Computed values

The reaction [C4H9S]* + MoO2Cl2 → Cl* + [C4H9S]MoO2Cl at a full inhibitor layer of butanethiol (bound by BuSH + F* → C4H9S* + HF; 4.2 per nm²) on amorphous HfO2 surface with 6.7 F atoms per nm² (in-plane cell area 1.19 nm², pressure of the gas 10 Pa) was studied in transition-state theory on r²SCAN+rVV10 (remark: not checked against measurements; an unconfirmed saddle; one patch of a glass that a learned potential made; the slab has a lower form; with estimated vibrations), where its Arrhenius activation energy of the reaction from the adsorbed state at 400 °C equals 0.36 eV, its log10 of the prefactor of the reaction from the adsorbed state in s⁻¹ at 400 °C equals 13.2, its log10 of the rate constant from the adsorbed state in s⁻¹ at 400 °C equals 10.6, its log10 of the reverse rate constant in s⁻¹ at 400 °C equals 11.5 and its log10 γ (γ = reaction probability per collision) at 400 °C equals -1.0.
The reaction Ru(acac)3 → Ru(acac)2* + acac* (Ru(acac)3 = tris(acetylacetonato)ruthenium) on bare (110) face of tungsten (in-plane cell area 1.48 nm², pressure of the gas 10 Pa) was studied in transition-state theory on rev-vdW-DF2//r²SCAN+rVV10 (remark: this method missed its lab check on sticking probabilities; a higher saddle may lie on the way; a lower path may exist; a structure isn't fully relaxed; crowded by its periodic images; the adsorbed molecule has a nearly broken bond), where its Arrhenius activation energy of the reaction from the adsorbed state at 250 °C equals 1.48 eV, its log10 of the rate constant from the adsorbed state in s⁻¹ at 250 °C equals 0.7 and its log10 of the forward rate per site in s⁻¹ at 250 °C, ignoring the reverse reaction equals 0.7.
The reaction Ru(tmm)(CO)3 → Ru(tmm)(CO)2* + CO* (Ru(tmm)(CO)3 = tricarbonyl(trimethylenemethane)ruthenium) at a full inhibitor layer of butyl(dimethylamino)dimethylsilane (bound by SiMe2(nBu)(NMe2) → SiC8H20N* + ½ H2; 1.3 per nm²), less one molecule per cell, on bare (111) face of copper (in-plane cell area 1.48 nm², pressure of the gas 10 Pa) was studied in transition-state theory on r²SCAN+rVV10 (remark: not checked against measurements; with estimated vibrations), where its Arrhenius activation energy of the reaction from the adsorbed state at 250 °C equals 0.46 eV, its log10 of the prefactor of the reaction from the adsorbed state in s⁻¹ at 250 °C equals 13.1, its log10 of the rate constant from the adsorbed state in s⁻¹ at 250 °C equals 8.7, its log10 of the reverse rate constant in s⁻¹ at 250 °C equals 4.4 and its log10 of the forward rate per site in s⁻¹ at 250 °C, ignoring the reverse reaction equals 4.2.
The reaction [C7H17NO2Si]H* + Ru(EtCp)2 → [C7H17NO2Si]Ru(EtCp)* + EtCpH (Ru(EtCp)2 = bis(ethylcyclopentadienyl)ruthenium) at a full inhibitor layer of (3-aminopropyl)triethoxysilane (bound by APTES + H* → SiC7H18NO2* + C2H6O; 0.7 per nm²) on methylated amorphous SiO2 (a model of SiOCH), with 2.8 Si-CH3 and 1.4 OH per nm² (1.45 nm² cell, gas at 10 Pa) was studied in transition-state theory on r²SCAN+rVV10 (remark: not checked against measurements; an unconfirmed saddle; one patch of a glass that a learned potential made; the slab may have a lower form; with estimated vibrations), where its Arrhenius activation energy of the reaction from the adsorbed state at 250 °C equals 2.09 eV, its log10 of the prefactor of the reaction from the adsorbed state in s⁻¹ at 250 °C equals 13.2, its log10 of the rate constant from the adsorbed state in s⁻¹ at 250 °C equals -7.0 and its log10 γ (γ = reaction probability per collision) at 250 °C equals -21.4.
The reaction Ru(tmm)(CO)3 → Ru(tmm)(CO)2* + CO* (Ru(tmm)(CO)3 = tricarbonyl(trimethylenemethane)ruthenium) at a full inhibitor layer of pentanenitrile (bound by BuCN → C5H8N* + ½ H2; 2.8 per nm²) on TiN (100), bare (in-plane cell area 1.78 nm², pressure of the gas 10 Pa) was studied in transition-state theory on r²SCAN+rVV10 (remark: not checked against measurements; from a constrained structure, not a true saddle; its electronic state is in doubt; with estimated vibrations), where its Arrhenius activation energy of the reaction from the adsorbed state at 250 °C equals 1.40 eV, its log10 of the prefactor of the reaction from the adsorbed state in s⁻¹ at 250 °C equals 13.1, its log10 of the rate constant from the adsorbed state in s⁻¹ at 250 °C equals -0.4 and its log10 of the forward rate per site in s⁻¹ at 250 °C, ignoring the reverse reaction equals -7.0.
The reaction [C7H7N]H* + Hf(NMe2)4 → [C7H7N]Hf(NMe2)3* + HNMe2 (Hf(NMe2)4 = tetrakis(dimethylamido)hafnium) at a full inhibitor layer of p-toluidine (bound by toluidine → C7H8N* + ½ H2; 1.9 per nm²) on bare (0001) face of ruthenium (in-plane cell area 1.57 nm², pressure of the gas 10 Pa) was studied in transition-state theory on rev-vdW-DF2//r²SCAN+rVV10 (remark: not checked against measurements; with estimated vibrations), where its Arrhenius activation energy of the reaction from the adsorbed state at 250 °C equals 0.69 eV, its log10 of the rate constant from the adsorbed state in s⁻¹ at 250 °C equals 1.9, its log10 of the reverse rate constant in s⁻¹ at 250 °C equals 8.6 and its log10 γ (γ = reaction probability per collision) at 250 °C equals -11.4.